{"formula": "pristine ruthenium (10-10) surface", "case": "recoil ejection of Ru from the surface, Ru recoil of 11.24 eV, one trajectory, polar 25° from the outward normal, azimuth random among open directions, the Ru being the highest atom with 8 bonds to surface Ru atoms, 0.92 nm² cell, 0 K", "xc": "r2SCAN molecular dynamics", "normal translational energy En of Ru at time 12.9 fs [eV]": 8.32, "normal translational energy En of Ru at time 25.44 fs [eV]": 7.16, "normal translational energy En of Ru at time 41.23 fs [eV]": 5.58, "normal translational energy En of Ru at time 56.03 fs [eV]": 4.23, "normal translational energy En of Ru at time 75 fs [eV]": 2.98, "normal translational energy En of Ru at time 98.89 fs [eV]": 1.98}